amorphous oxide of In and Zn in the atomic ratio 5:1, In atom (bonded to 5 O; 2.27 Å from the defect) at an O vacancy holding two H (charge 0; as two H on metals; the missing O was bonded to 3 In; nearest metals In at 1.8 Å, In at 2.3 Å, In at 2.4 Å, In at 3.1 Å and In at 3.3 Å)
functional: DFT (r2SCAN)
remark: not checked against measurements; a learned potential made the glass; with the core hole its sign may differ
initial-state In 1s binding-energy shift (relative to its element's mean in the defect-free film): 0.50 eV
initial-state In 1s binding-energy shift (relative to the same atom without the defect): 0.30 eV

In-Ga-Zn oxide (amorphous, 2:1:2 metal atomic ratio), In atom (neighbours O at 2.08, 2.13, 2.20, 2.46 and 2.57 Å; H at 1.75 Å; nearest metal Ga at 3.02 Å; 1.75 Å from the defect) at an O vacancy holding two H (charge +2; as one H on metal and a hydroxyl; the missing O was bonded to 2 In and 1 Zn; nearest metals In at 1.8 Å, Zn at 2.5 Å, Zn at 2.7 Å, In at 2.8 Å and Zn at 3.2 Å)
functional: DFT (r2SCAN)
remark: not checked against measurements; a learned potential made the glass; the structure isn't a minimum in HSE06; includes a lasting rearrangement of the glass; without the cell's charged background, about 0.2 eV higher per unit of positive charge; with the core hole its sign may differ
initial-state In 1s binding-energy shift (relative to its element's mean in the defect-free film): 0.48 eV
initial-state In 1s binding-energy shift (relative to the same atom without the defect): 0.34 eV

In-Ga-Zn oxide (amorphous, 2:1:3 metal atomic ratio), In atom (bonded to 4 O; to 5 O without the defect; 2.75 Å from the defect) at an O vacancy (charge 0; the missing O was bonded to 2 In, 1 Ga and 1 Zn; nearest metals In at 1.7 Å, Zn at 1.9 Å, Ga at 2.1 Å, In at 2.7 Å and Zn at 3.7 Å)
functional: DFT (r2SCAN)
remark: not checked against measurements; a learned potential made the glass; with the core hole its sign may differ
initial-state In 1s binding-energy shift (relative to its element's mean in the defect-free film): 0.31 eV
initial-state In 1s binding-energy shift (relative to the same atom without the defect): 0.07 eV

In2O3 in the amorphous state, In atom (bonded to 6 O; 3.95 Å from the defect) at an O vacancy holding one H (charge +1; as H on metal; the missing O was bonded to 4 In; nearest metals In at 2.1 Å, In at 2.1 Å, In at 2.4 Å, In at 2.5 Å and In at 3.5 Å)
functional: DFT (r2SCAN)
remark: not checked against measurements; a learned potential made the glass; without the cell's charged background, about 0.2 eV higher per unit of positive charge; with the core hole its sign may differ
initial-state In 1s binding-energy shift (relative to its element's mean in the defect-free film): -0.61 eV
initial-state In 1s binding-energy shift (relative to the same atom without the defect): 0.11 eV

amorphous In-Ga-Zn oxide (In:Ga:Zn = 2:1:1), In atom (bonded to 5 O; 3.17 Å from the defect) at an O vacancy holding one H (charge -1; as H on metal; the missing O was bonded to 3 In and 1 Zn; nearest metals Zn at 1.7 Å, In at 1.9 Å, In at 2.0 Å, In at 2.4 Å and Ga at 3.7 Å)
functional: DFT (r2SCAN)
remark: not checked against measurements; a learned potential made the glass; it may ionize in a larger cell; metals trap two of the electrons, and in HSE06 such forms are almost never as stable as charge +1; without the cell's charged background, about 0.2 eV higher per unit of positive charge; with the core hole its sign may differ
initial-state In 1s binding-energy shift (relative to its element's mean in the defect-free film): 0.48 eV
initial-state In 1s binding-energy shift (relative to the same atom without the defect): -0.09 eV

amorphous oxide of In and Zn in the atomic ratio 2:1, In atom (bonded to 6 O; 3.53 Å from the defect) at an O vacancy holding one H (charge +1; as H on metal; the missing O was bonded to 3 In and 1 Zn; nearest metals Zn at 2.0 Å, In at 2.1 Å, In at 2.2 Å, In at 2.8 Å and In at 3.5 Å)
functional: DFT (r2SCAN)
remark: not checked against measurements; a learned potential made the glass; without the cell's charged background, about 0.2 eV higher per unit of positive charge; with the core hole its sign may differ
initial-state In 1s binding-energy shift (relative to its element's mean in the defect-free film): 0.17 eV
initial-state In 1s binding-energy shift (relative to the same atom without the defect): 0.00 eV

In-Ga-Zn oxide (amorphous, 1:1:2 metal atomic ratio), In atom (bonded to 5 O; 2.69 Å from the defect) at interstitial H (charge +1; as a hydroxyl; nearest metals Ga at 2.5 Å, In at 2.6 Å, In at 2.7 Å, Ga at 2.9 Å and Zn at 3.0 Å)
functional: DFT (r2SCAN)
remark: not checked against measurements; a learned potential made the glass; without the cell's charged background, about 0.2 eV higher per unit of positive charge; with the core hole its sign may differ
initial-state In 1s binding-energy shift (relative to its element's mean in the defect-free film): 0.26 eV
initial-state In 1s binding-energy shift (relative to the same atom without the defect): 0.10 eV

amorphous oxide of In and Ga in the atomic ratio 1:2, In atom (bonded to 6 O; 3.57 Å from the defect) at an O vacancy holding one H (charge +1; as H on metal; the missing O was bonded to 2 Ga; nearest metals Ga at 1.8 Å, Ga at 2.0 Å, Ga at 2.7 Å, In at 3.3 Å and In at 3.6 Å)
functional: DFT (r2SCAN)
remark: not checked against measurements; a learned potential made the glass; without the cell's charged background, about 0.2 eV higher per unit of positive charge; with the core hole its sign may differ
initial-state In 1s binding-energy shift (relative to its element's mean in the defect-free film): -0.17 eV
initial-state In 1s binding-energy shift (relative to the same atom without the defect): 0.05 eV

amorphous In-Ga-Zn oxide (In:Ga:Zn = 3:2:1), In atom (with a share of the trapped electrons; neighbours O at 2.14, 2.15, 2.18, 2.24 and 2.39 Å; nearest metal In at 3.11 Å; 1.97 Å from the defect) at an O vacancy with one H 2.8 Å away (charge -1; as H on metal; the missing O was bonded to 4 In; the metals nearest to the vacant site are In at 1.7 Å, In at 2.0 Å, In at 2.2 Å, In at 2.4 Å and Ga at 3.4 Å)
functional: DFT (r2SCAN)
remark: not checked against measurements; a learned potential made the glass; it may ionize in a larger cell; metals trap two of the electrons, and in HSE06 such forms are almost never as stable as charge +1; without the cell's charged background, about 0.2 eV higher per unit of positive charge; with the core hole its sign may differ
initial-state In 1s binding-energy shift (relative to its element's mean in the defect-free film): 0.17 eV
initial-state In 1s binding-energy shift (relative to the same atom without the defect): 0.15 eV

amorphous oxide of In and Ga in the atomic ratio 2:1, In atom (bonded to 6 O; 3.40 Å from the defect) at interstitial H (charge -1; as H on metal; nearest metals Ga at 1.5 Å, In at 2.5 Å, Ga at 2.6 Å, Ga at 3.1 Å and In at 3.4 Å)
functional: DFT (r2SCAN)
remark: not checked against measurements; a learned potential made the glass; usually not the lowest form at this charge; includes a lasting rearrangement of the glass; without the cell's charged background, about 0.2 eV higher per unit of positive charge; with the core hole its sign may differ
initial-state In 1s binding-energy shift (relative to its element's mean in the defect-free film): 0.24 eV
initial-state In 1s binding-energy shift (relative to the same atom without the defect): 0.10 eV

amorphous In-Ga-Zn oxide (In:Ga:Zn = 10:1:1), In atom (bonded to 5 O; 3.85 Å from the defect) at an O vacancy holding one H (charge -1; as H on metal; the missing O was bonded to 4 In; nearest metals In at 2.0 Å, In at 2.5 Å, In at 2.5 Å, Ga at 2.7 Å and In at 3.2 Å)
functional: DFT (r2SCAN)
remark: not checked against measurements; a learned potential made the glass; it may ionize in a larger cell; metals trap two of the electrons, and in HSE06 such forms are almost never as stable as charge +1; includes a lasting rearrangement of the glass; without the cell's charged background, about 0.2 eV higher per unit of positive charge; with the core hole its sign may differ
initial-state In 1s binding-energy shift (relative to its element's mean in the defect-free film): 0.05 eV
initial-state In 1s binding-energy shift (relative to the same atom without the defect): -0.16 eV

amorphous oxide of In and Zn in the atomic ratio 1:3, In atom (bonded to 6 O; 3.16 Å from the defect) at an O vacancy with one H 3.5 Å away (charge -1; as H on metal; the missing O was bonded to 1 In and 3 Zn; the metals nearest to the vacant site are Zn at 1.5 Å, Zn at 2.0 Å, Zn at 2.1 Å, In at 2.1 Å and In at 3.5 Å)
functional: DFT (r2SCAN)
remark: not checked against measurements; a learned potential made the glass; it may ionize in a larger cell; metals trap two of the electrons, and in HSE06 such forms are almost never as stable as charge +1; without the cell's charged background, about 0.2 eV higher per unit of positive charge; with the core hole its sign may differ
initial-state In 1s binding-energy shift (relative to its element's mean in the defect-free film): 0.15 eV
initial-state In 1s binding-energy shift (relative to the same atom without the defect): 0.16 eV

amorphous In-Ga-Zn oxide (In:Ga:Zn = 5:1:6), In atom (neighbours O at 2.03, 2.12, 2.12, 2.25, 2.35 and 2.52 Å; nearest metal In at 3.09 Å), defect-free, quenched sample 7
functional: DFT (r2SCAN)
remark: not checked against measurements; a learned potential made the glass
initial-state In 1s binding-energy shift (relative to its element's mean in the defect-free film): 0.15 eV

amorphous oxide of In and Ga in the atomic ratio 3:1, In atom (bonded to 6 O; 3.50 Å from the defect) at an O vacancy (charge 0; the missing O was bonded to 4 In; nearest metals In at 1.8 Å, In at 2.0 Å, In at 2.4 Å, In at 2.6 Å and In at 3.3 Å)
functional: DFT (r2SCAN)
remark: not checked against measurements; a learned potential made the glass; it may ionize in a larger cell; with the core hole its sign may differ
initial-state In 1s binding-energy shift (relative to its element's mean in the defect-free film): 0.04 eV
initial-state In 1s binding-energy shift (relative to the same atom without the defect): 0.01 eV

In-Ga-Zn oxide (amorphous, 3:1:2 metal atomic ratio), In atom (bonded to 6 O; 3.20 Å from the defect) at an O vacancy holding one H (charge -1; as H on metal; the missing O was bonded to 1 In, 1 Ga and 2 Zn; nearest metals Ga at 2.0 Å, Zn at 2.1 Å, Zn at 2.1 Å, In at 2.5 Å and Ga at 3.3 Å)
functional: DFT (r2SCAN)
remark: not checked against measurements; a learned potential made the glass; it may ionize in a larger cell; metals trap two of the electrons, and in HSE06 such forms are almost never as stable as charge +1; without the cell's charged background, about 0.2 eV higher per unit of positive charge; with the core hole its sign may differ
initial-state In 1s binding-energy shift (relative to its element's mean in the defect-free film): -0.05 eV
initial-state In 1s binding-energy shift (relative to the same atom without the defect): -0.06 eV

amorphous oxide of In and Ga in the atomic ratio 1:5, In atom (bonded to 5 O; 3.88 Å from the defect) at interstitial H (charge -1; as H on metal; nearest metals Ga at 1.5 Å, Ga at 2.6 Å, Ga at 2.7 Å, In at 2.8 Å and Ga at 3.1 Å)
functional: DFT (r2SCAN)
remark: not checked against measurements; a learned potential made the glass; usually not the lowest form at this charge; includes a lasting rearrangement of the glass; without the cell's charged background, about 0.2 eV higher per unit of positive charge; with the core hole its sign may differ
initial-state In 1s binding-energy shift (relative to its element's mean in the defect-free film): 0.01 eV
initial-state In 1s binding-energy shift (relative to the same atom without the defect): 0.04 eV

In-Ga-Zn oxide (amorphous, 4:1:1 metal atomic ratio), In atom (bonded to 5 O; 3.24 Å from the defect) at interstitial H (charge +1; as a hydroxyl; nearest metals Ga at 2.3 Å, Ga at 2.6 Å, In at 2.7 Å, Zn at 3.2 Å and In at 3.2 Å)
functional: DFT (r2SCAN)
remark: not checked against measurements; a learned potential made the glass; without the cell's charged background, about 0.2 eV higher per unit of positive charge; with the core hole its sign may differ
initial-state In 1s binding-energy shift (relative to its element's mean in the defect-free film): 0.09 eV
initial-state In 1s binding-energy shift (relative to the same atom without the defect): -0.14 eV

In-Ga-Zn oxide (amorphous, 3:1:1 metal atomic ratio), In atom (bonded to 6 O; 3.94 Å from the defect) at an O vacancy holding one H (charge -1; as H on metal; the missing O was bonded to 3 In and 1 Zn; nearest metals In at 2.0 Å, Zn at 2.2 Å, In at 2.3 Å, In at 2.3 Å and Ga at 3.0 Å)
functional: DFT (r2SCAN)
remark: not checked against measurements; a learned potential made the glass; it may ionize in a larger cell; metals trap two of the electrons, and in HSE06 such forms are almost never as stable as charge +1; includes a lasting rearrangement of the glass; without the cell's charged background, about 0.2 eV higher per unit of positive charge; with the core hole its sign may differ
initial-state In 1s binding-energy shift (relative to its element's mean in the defect-free film): 0.17 eV
initial-state In 1s binding-energy shift (relative to the same atom without the defect): 0.34 eV

InGaZnO4 (amorphous, low density, 4.75 g/cm³), In atom (bonded to 5 O; 2.80 Å from the defect) at an O vacancy (charge +2; the missing O was bonded to 3 In and 1 Ga; nearest metals In at 2.0 Å, In at 2.2 Å, Ga at 2.4 Å, In at 2.8 Å and Zn at 3.6 Å)
functional: DFT (r2SCAN)
remark: not checked against measurements; a learned potential made the glass; includes a lasting rearrangement of the glass; without the cell's charged background, about 0.2 eV higher per unit of positive charge; with the core hole its sign may differ
initial-state In 1s binding-energy shift (relative to its element's mean in the defect-free film): 0.64 eV
initial-state In 1s binding-energy shift (relative to the same atom without the defect): 0.12 eV

In-Ga-Zn oxide (amorphous, 2:3:1 metal atomic ratio), In atom (bonded to 6 O; 3.82 Å from the defect) at interstitial H (charge -1; as a hydroxyl; nearest metals Zn at 2.4 Å, Ga at 2.6 Å, In at 2.7 Å, In at 2.8 Å and Ga at 3.0 Å)
functional: DFT (r2SCAN)
remark: not checked against measurements; a learned potential made the glass; it may ionize in a larger cell; metals trap two of the electrons, and in HSE06 such forms are almost never as stable as charge +1; without the cell's charged background, about 0.2 eV higher per unit of positive charge; with the core hole its sign may differ
initial-state In 1s binding-energy shift (relative to its element's mean in the defect-free film): -0.22 eV
initial-state In 1s binding-energy shift (relative to the same atom without the defect): -0.30 eV

In-Ga-Zn oxide (amorphous, 1:1:4 metal atomic ratio), In atom (bonded to 6 O; 3.74 Å from the defect) at interstitial H (charge +1; as a hydroxyl; nearest metals Zn at 2.4 Å, Zn at 2.5 Å, Zn at 2.5 Å, Zn at 2.7 Å and In at 3.2 Å)
functional: DFT (r2SCAN)
remark: not checked against measurements; a learned potential made the glass; without the cell's charged background, about 0.2 eV higher per unit of positive charge; with the core hole its sign may differ
initial-state In 1s binding-energy shift (relative to its element's mean in the defect-free film): -0.09 eV
initial-state In 1s binding-energy shift (relative to the same atom without the defect): 0.01 eV

amorphous oxide of In and Ga in the atomic ratio 1:1, In atom (bonded to 6 O; 2.52 Å from the defect) at an O vacancy holding two H (charge +2; as one H on metal and a hydroxyl; the missing O was bonded to 2 In and 2 Ga; nearest metals Ga at 2.0 Å, In at 2.3 Å, Ga at 2.3 Å, In at 3.0 Å and In at 3.3 Å)
functional: DFT (r2SCAN)
remark: not checked against measurements; a learned potential made the glass; without the cell's charged background, about 0.2 eV higher per unit of positive charge; with the core hole its sign may differ
initial-state In 1s binding-energy shift (relative to its element's mean in the defect-free film): -0.38 eV
initial-state In 1s binding-energy shift (relative to the same atom without the defect): 0.43 eV

In-Ga-Zn oxide (amorphous, 1:4:1 metal atomic ratio), In atom (with a share of the trapped electrons; neighbours O at 2.15, 2.16, 2.19, 2.39 and 2.43 Å; nearest metal In at 2.84 Å; 3.07 Å from the defect) at interstitial H (charge -1; as a hydroxyl; nearest metals Zn at 2.7 Å, In at 2.7 Å, In at 3.1 Å, Zn at 3.2 Å and Ga at 3.3 Å)
functional: DFT (r2SCAN)
remark: not checked against measurements; a learned potential made the glass; metals trap two of the electrons, and in HSE06 such forms are almost never as stable as charge +1; without the cell's charged background, about 0.2 eV higher per unit of positive charge; with the core hole its sign may differ
initial-state In 1s binding-energy shift (relative to its element's mean in the defect-free film): 0.28 eV
initial-state In 1s binding-energy shift (relative to the same atom without the defect): 0.58 eV

In-Ga-Zn oxide (amorphous, 1:3:2 metal atomic ratio), In atom (bonded to 6 O; 3.74 Å from the defect) at an O vacancy holding two H (charge +2; as one H on metal and a hydroxyl; the missing O was bonded to 2 Ga and 2 Zn; nearest metals Zn at 1.5 Å, Ga at 1.9 Å, Zn at 2.2 Å, Ga at 2.3 Å and Ga at 3.3 Å)
functional: DFT (r2SCAN)
remark: not checked against measurements; a learned potential made the glass; without the cell's charged background, about 0.2 eV higher per unit of positive charge; with the core hole its sign may differ
initial-state In 1s binding-energy shift (relative to its element's mean in the defect-free film): -0.03 eV
initial-state In 1s binding-energy shift (relative to the same atom without the defect): 0.32 eV

amorphous In-Zn oxide (In:Zn = 1:1), In atom (bonded to 6 O; 3.67 Å from the defect) at an O vacancy holding two H (charge 0; as two H on metals; the missing O was bonded to 3 In and 1 Zn; nearest metals Zn at 1.9 Å, In at 2.1 Å, In at 2.2 Å, In at 2.8 Å and In at 3.0 Å)
functional: DFT (r2SCAN)
remark: not checked against measurements; a learned potential made the glass; with the core hole its sign may differ
initial-state In 1s binding-energy shift (relative to its element's mean in the defect-free film): -0.36 eV
initial-state In 1s binding-energy shift (relative to the same atom without the defect): 0.02 eV

amorphous oxide of In and Zn in the atomic ratio 1:2, In atom (neighbours O at 2.02, 2.06, 2.11, 2.25 and 2.27 Å; nearest metal Zn at 3.14 Å; 2.31 Å from the defect) at an O vacancy (charge +2; the missing O was bonded to 2 In and 2 Zn; nearest metals Zn at 1.7 Å, In at 2.2 Å, In at 2.3 Å, Zn at 2.9 Å and Zn at 3.2 Å)
functional: DFT (r2SCAN)
remark: not checked against measurements; a learned potential made the glass; without the cell's charged background, about 0.2 eV higher per unit of positive charge; with the core hole its sign may differ
initial-state In 1s binding-energy shift (relative to its element's mean in the defect-free film): -0.06 eV
initial-state In 1s binding-energy shift (relative to the same atom without the defect): 0.29 eV